First-principles data

HSE06 gives interstitial Ru in B-Nb2O5 [C2/c] (remark: a lower state may be missing; this method missed its lab check on levels) a classical energy barrier to non-radiative electron capture by the defect in charge state +4 of 0.53 eV.